Crystal  Symmetry  System  Theory  Remark  Mean absolute local magnetic moment [Bohr magnetons]  Largest absolute magnetic moment on any atom [Bohr magnetons]
Co  P6$_{3}$/mmc  silicon atoms randomly occupying cobalt lattice sites, 3.1 per 100 host sites, ferromagnetic initial configuration  r2SCAN on PBEsol geometries  this functional tends to overestimate metals' moments  1.68  1.79